Simulation summary

layered LCO
functional: r²SCAN+U
highest lattice vibrational frequency: 712 cm⁻¹
highest LO phonon frequency at Γ: 712 cm⁻¹
mean vibrational frequency: 434 cm⁻¹
TD derived from the average phonon frequency: 833 K
largest gap in the vibrational density of states (VDOS): 0 cm⁻¹
zero-point vibrational energy: 80.8 meV/atom

orthorhombic ScNaCl₄ [Pbcn]
functional: r²SCAN+rVV10
highest lattice vibrational frequency: 387 cm⁻¹
highest LO phonon frequency at Γ: 387 cm⁻¹
mean vibrational frequency: 173 cm⁻¹
TD derived from the average phonon frequency: 332 K
largest gap in the vibrational density of states (VDOS): 27 cm⁻¹
zero-point vibrational energy: 32.2 meV/atom

tetragonal AgBaTeF [P4/nmm]
functional: r²SCAN+rVV10
highest lattice vibrational frequency: 319 cm⁻¹
highest LO phonon frequency at Γ: 319 cm⁻¹
mean vibrational frequency: 120 cm⁻¹
TD derived from the average phonon frequency: 230 K
largest gap in the vibrational density of states (VDOS): 51 cm⁻¹
zero-point vibrational energy: 22.3 meV/atom

orthorhombic Ag₃P₂O₇ [Imma]
functional: DFT-r2SCAN
remark: may be too low, without LO-TO splitting
highest lattice vibrational frequency: 1133 cm⁻¹

monoclinic Cu₂K₂GeS₄ [P2/c]
functional: DFT-r2SCAN
highest lattice vibrational frequency: 397 cm⁻¹
highest LO phonon frequency at Γ: 397 cm⁻¹
mean vibrational frequency: 170 cm⁻¹
TD derived from the average phonon frequency: 326 K
largest gap in the vibrational density of states (VDOS): 53 cm⁻¹
zero-point vibrational energy: 31.6 meV/atom

hexagonal ZnKAs [P6₃/mmc]
functional: r²SCAN+rVV10
highest lattice vibrational frequency: 272 cm⁻¹
highest LO phonon frequency at Γ: 272 cm⁻¹
mean vibrational frequency: 138 cm⁻¹
TD derived from the average phonon frequency: 264 K
largest gap in the vibrational density of states (VDOS): 11 cm⁻¹
zero-point vibrational energy: 25.6 meV/atom

trigonal BiB₂O₅H [P3₁]
functional: DFT-r2SCAN
highest lattice vibrational frequency: 3588 cm⁻¹
highest LO phonon frequency at Γ: 3578 cm⁻¹
mean vibrational frequency: 685 cm⁻¹
TD derived from the average phonon frequency: 1314 K
largest gap in the vibrational density of states (VDOS): 2272 cm⁻¹
zero-point vibrational energy: 127.3 meV/atom

perovskite barium zirconium sulfide [Pnma]
functional: r²SCAN+rVV10
highest lattice vibrational frequency: 428 cm⁻¹
mean vibrational frequency: 175 cm⁻¹
TD derived from the average phonon frequency: 336 K
largest gap in the vibrational density of states (VDOS): 83 cm⁻¹
zero-point vibrational energy: 32.6 meV/atom
isochoric specific heat capacity (298 K): 0.357 J/g·K